formula & space group & theory & d ln M/d ln V & B [GPa] \\
\hline
tetragonal Co$_2$GaAl & P4/mmm, #123 & DFT-r2SCAN & 3.14 & 183 \\